Simulation summary

At the B2GP-PLYP-D3(BJ)//ωB97X-D3(BJ) level, the gas-phase dissociation HfEt(NMe2)3 → HfEt(NMe2)2 + NMe2 (remark: not checked against measurements) shows a BDE(0 K) of 4.33 eV.